Formula  Space group  System  Functional  Calculated energy band gap [eV]
IrCoSi2  Pmc21  -  DFT (r2SCAN)  0.0
PtSSe  -  free-standing 2D crystal, two layers, turned 180°, Se over Se  hybrid DFT (HSE06)  1.3